First-principles data

We ran r²SCAN+U on NiWO4 [C2/m] and found that its square root of the a-axis mean-square displacement of Ni at 298 K is 0.067 Å, its root-mean-square displacement of nickel atoms along b at 298 K is 0.069 Å, its rms displacement of Ni along c at 298 K is 0.066 Å, its square root of the a-axis mean-square displacement of W at 298 K is 0.061 Å, its root-mean-square displacement of tungsten atoms along b at 298 K is 0.060 Å and its rms displacement of W along c at 298 K is 0.058 Å. We ran r²SCAN+rVV10 on CuPdF4 [P21/c] and found that its square root of the a-axis mean-square displacement of Cu at 298 K is 0.088 Å, its root-mean-square displacement of copper atoms along b at 298 K is 0.108 Å, its rms displacement of Cu along c at 298 K is 0.136 Å, its square root of the a-axis mean-square displacement of Pd at 298 K is 0.085 Å, its root-mean-square displacement of palladium atoms along b at 298 K is 0.100 Å and its rms displacement of Pd along c at 298 K is 0.109 Å. When Ca2ZnPN [P21/m] is calculated with r2SCAN, the square root of the a-axis mean-square displacement of Ca at 298 K is 0.092 Å, the root-mean-square displacement of calcium atoms along b at 298 K is 0.086 Å, the rms displacement of Ca along c at 298 K is 0.087 Å, the square root of the a-axis mean-square displacement of Zn at 298 K is 0.078 Å, the root-mean-square displacement of zinc atoms along b at 298 K is 0.088 Å and the rms displacement of Zn along c at 298 K is 0.102 Å. We ran r2SCAN on layered double perovskite La2CuSnO6 and found that its square root of the a-axis mean-square displacement of Sn at 298 K is 0.059 Å, its root-mean-square displacement of tin atoms along b at 298 K is 0.057 Å, its rms displacement of Sn along c at 298 K is 0.060 Å, its square root of the a-axis mean-square displacement of O at 298 K is 0.085 Å, its root-mean-square displacement of oxygen atoms along b at 298 K is 0.086 Å and its rms displacement of O along c at 298 K is 0.092 Å. We ran r²SCAN+rVV10 on Sr2MgSbAs [Cmc21] and found that its square root of the a-axis mean-square displacement of Sb at 298 K is 0.091 Å, its root-mean-square displacement of antimony atoms along b at 298 K is 0.101 Å, its rms displacement of Sb along c at 298 K is 0.094 Å, its square root of the a-axis mean-square displacement of As at 298 K is 0.088 Å, its root-mean-square displacement of arsenic atoms along b at 298 K is 0.104 Å and its rms displacement of As along c at 298 K is 0.114 Å. We ran r2SCAN on YHSe [P-6m2] and found that its rms displacement of Y along c at 298 K is 0.068 Å, its Y RMS displacement ⊥ c at 298 K is 0.066 Å, its rms displacement of H along c at 298 K is 0.156 Å, its H RMS displacement ⊥ c at 298 K is 0.131 Å, its rms displacement of Se along c at 298 K is 0.069 Å and its Se RMS displacement ⊥ c at 298 K is 0.073 Å. When Lu4Hf3O12 [P-1] is calculated with r2SCAN, the square root of the a-axis mean-square displacement of Lu at 298 K is 0.064 Å, the root-mean-square displacement of lutetium atoms along b at 298 K is 0.060 Å, the rms displacement of Lu along c at 298 K is 0.061 Å, the square root of the a-axis mean-square displacement of Hf at 298 K is 0.055 Å, the root-mean-square displacement of hafnium atoms along b at 298 K is 0.056 Å and the rms displacement of Hf along c at 298 K is 0.065 Å. When CaYAsSe [R3m] is calculated with r²SCAN+rVV10, the rms displacement of Ca along c at 298 K is 0.088 Å, the Ca RMS displacement ⊥ c at 298 K is 0.090 Å, the rms displacement of Y along c at 298 K is 0.082 Å, the Y RMS displacement ⊥ c at 298 K is 0.078 Å, the rms displacement of As along c at 298 K is 0.081 Å and the As RMS displacement ⊥ c at 298 K is 0.077 Å. When delafossite silver chromite [R-3m] is calculated with r²SCAN+U, the rms displacement of Ag along c at 298 K is 0.068 Å, the Ag RMS displacement ⊥ c at 298 K is 0.096 Å, the rms displacement of Cr along c at 298 K is 0.068 Å, the Cr RMS displacement ⊥ c at 298 K is 0.057 Å, the rms displacement of O along c at 298 K is 0.072 Å and the O RMS displacement ⊥ c at 298 K is 0.071 Å. When AlVMoO7 [Pnma] is calculated with r2SCAN, the square root of the a-axis mean-square displacement of Mo at 298 K is 0.063 Å, the root-mean-square displacement of molybdenum atoms along b at 298 K is 0.072 Å, the rms displacement of Mo along c at 298 K is 0.074 Å, the square root of the a-axis mean-square displacement of O at 298 K is 0.114 Å, the root-mean-square displacement of oxygen atoms along b at 298 K is 0.107 Å and the rms displacement of O along c at 298 K is 0.111 Å. We ran r2SCAN on NdTaO4 [C2/c] and found that its square root of the a-axis mean-square displacement of O at 298 K is 0.082 Å, its root-mean-square displacement of oxygen atoms along b at 298 K is 0.079 Å and its rms displacement of O along c at 298 K is 0.082 Å. When Li2Nb2SeS3 [P3m1] is calculated with r2SCAN, the rms displacement of S along c at 298 K is 0.069 Å and the S RMS displacement ⊥ c at 298 K is 0.073 Å. When Cu3Mo2O8(OH)2 [P-1] is calculated with r2SCAN, the square root of the a-axis mean-square displacement of O at 298 K is 0.119 Å, the root-mean-square displacement of oxygen atoms along b at 298 K is 0.120 Å, the rms displacement of O along c at 298 K is 0.116 Å, the square root of the a-axis mean-square displacement of H at 298 K is 0.137 Å, the root-mean-square displacement of hydrogen atoms along b at 298 K is 0.186 Å and the rms displacement of H along c at 298 K is 0.151 Å. When Na2AuBi [Cmcm] is calculated with r²SCAN+rVV10, the square root of the a-axis mean-square displacement of Na at 298 K is 0.178 Å, the root-mean-square displacement of sodium atoms along b at 298 K is 0.215 Å, the rms displacement of Na along c at 298 K is 0.162 Å, the square root of the a-axis mean-square displacement of Au at 298 K is 0.192 Å, the root-mean-square displacement of gold atoms along b at 298 K is 0.150 Å and the rms displacement of Au along c at 298 K is 0.125 Å. We ran r2SCAN on La2B4O9 [P-1] and found that its square root of the a-axis mean-square displacement of La at 298 K is 0.065 Å, its root-mean-square displacement of lanthanum atoms along b at 298 K is 0.064 Å, its rms displacement of La along c at 298 K is 0.062 Å, its square root of the a-axis mean-square displacement of B at 298 K is 0.064 Å, its root-mean-square displacement of boron atoms along b at 298 K is 0.067 Å and its rms displacement of B along c at 298 K is 0.066 Å. We ran r2SCAN on Ba2Ho(BO3)2Cl [P21/m] and found that its square root of the a-axis mean-square displacement of B at 298 K is 0.078 Å, its root-mean-square displacement of boron atoms along b at 298 K is 0.082 Å, its rms displacement of B along c at 298 K is 0.087 Å, its square root of the a-axis mean-square displacement of O at 298 K is 0.095 Å, its root-mean-square displacement of oxygen atoms along b at 298 K is 0.095 Å and its rms displacement of O along c at 298 K is 0.114 Å. We ran r2SCAN on CaGe2O5 [Pbam] and found that its square root of the a-axis mean-square displacement of Ca at 298 K is 0.073 Å, its root-mean-square displacement of calcium atoms along b at 298 K is 0.063 Å, its rms displacement of Ca along c at 298 K is 0.071 Å, its square root of the a-axis mean-square displacement of Ge at 298 K is 0.059 Å, its root-mean-square displacement of germanium atoms along b at 298 K is 0.053 Å and its rms displacement of Ge along c at 298 K is 0.052 Å. We ran r²SCAN+U on CoPtRuO6 [P-31c] and found that its rms displacement of O along c at 298 K is 0.081 Å and its O RMS displacement ⊥ c at 298 K is 0.074 Å. When BiInTeO6 [P-31c] is calculated with r2SCAN, the rms displacement of O along c at 298 K is 0.094 Å and the O RMS displacement ⊥ c at 298 K is 0.086 Å. We ran r2SCAN on Tm2OS2 [P21/c] and found that its square root of the a-axis mean-square displacement of Tm at 298 K is 0.075 Å, its root-mean-square displacement of thulium atoms along b at 298 K is 0.072 Å, its rms displacement of Tm along c at 298 K is 0.074 Å, its square root of the a-axis mean-square displacement of O at 298 K is 0.076 Å, its root-mean-square displacement of oxygen atoms along b at 298 K is 0.075 Å and its rms displacement of O along c at 298 K is 0.076 Å. When Ca2Pb [Pnma] is calculated with r2SCAN, the square root of the a-axis mean-square displacement of Ca at 298 K is 0.139 Å, the root-mean-square displacement of calcium atoms along b at 298 K is 0.129 Å, the rms displacement of Ca along c at 298 K is 0.123 Å, the square root of the a-axis mean-square displacement of Pb at 298 K is 0.134 Å, the root-mean-square displacement of lead atoms along b at 298 K is 0.110 Å and the rms displacement of Pb along c at 298 K is 0.111 Å. We ran r2SCAN on TiW [Amm2] and found that its square root of the a-axis mean-square displacement of Ti at 298 K is 0.072 Å, its root-mean-square displacement of titanium atoms along b at 298 K is 0.071 Å, its rms displacement of Ti along c at 298 K is 0.073 Å, its square root of the a-axis mean-square displacement of W at 298 K is 0.059 Å, its root-mean-square displacement of tungsten atoms along b at 298 K is 0.059 Å and its rms displacement of W along c at 298 K is 0.061 Å. When Zn2(BO3)(OH) [P21] is calculated with r2SCAN, the square root of the a-axis mean-square displacement of Zn at 298 K is 0.115 Å, the root-mean-square displacement of zinc atoms along b at 298 K is 0.094 Å, the rms displacement of Zn along c at 298 K is 0.120 Å, the square root of the a-axis mean-square displacement of H at 298 K is 0.165 Å, the root-mean-square displacement of hydrogen atoms along b at 298 K is 0.184 Å and the rms displacement of H along c at 298 K is 0.171 Å. We ran r2SCAN on Sr2Ga2S5 [Pbca] and found that its square root of the a-axis mean-square displacement of S at 298 K is 0.100 Å, its root-mean-square displacement of sulfur atoms along b at 298 K is 0.104 Å and its rms displacement of S along c at 298 K is 0.104 Å.